When SnSi2CGe2 (P3m1, trigonal) is calculated with DFT-PBE, the density of states within about 0.2 eV of the Fermi level is 0.273 states/eV per atom.
When Ta4NbCr3C4 (Pm, monoclinic) (strained +5.4% in shear between [001] and [010]) is calculated with DFT-r2SCAN, the mean distance to the nearest neighbour is 2.049 Å, the shortest distance from Cr to its first shell of neighbours is 1.977 Å and the longest distance from Cr to its first shell of neighbours is 2.071 Å.
When In2PAs (P-4m2, tetragonal) (under uniaxial strain of +3% in the [100] direction, other dimensions fixed) is calculated with PBE+D3(BJ), the energy relative to the unstrained cell is 7.231 meV/atom and the uniaxial stress, positive in tension is 2.818 GPa.
When FeRu (P4/mmm) (+1% uniaxial strain along [100], other dimensions held) is calculated with PBE+D2 (remark: doubtful), the density of states within about 0.2 eV of the Fermi level is 1.350 states/eV per atom, the mean Fermi velocity is 4.433 10⁵ m/s, the energy relative to the unstrained cell is 2.133 meV/atom and the uniaxial stress, positive in tension is 5.754 GPa.
We ran DFT-PBEsol on MgCd2ZnO4 (Pm, monoclinic) and found that its shortest distance from O to its first shell of neighbours is 1.957 Å and its longest distance from O to its first shell of neighbours is 2.236 Å.
When La2NiSiO6 (P-1, triclinic) is calculated with DFT-PBE (remark: doubtful), the electron effective mass is 2.31 m_e.
We ran DFT-PBEsol on CrSi2-type HfSn2 (ε_biax = -1.2% in the (0001) plane) (remark: doubtful) and found that its energy relative to the unstrained cell is 5.062 meV/atom.
When chalcopyrite ZnSnP2 (I-42d, tetragonal) (under uniaxial strain of -1.5% in the [001] direction) is calculated with SevenNet-0 (machine-learned potential), the volume is 23 Å³/atom.